First-principles data

Compound; Symmetry; Theory; Energy of mixing from Ca4BiTe2Br and Ca4BiS2Br in the I4/mmm structure [meV/atom]
Ca4BiTeSBr; No. 119; rVV10; 2.288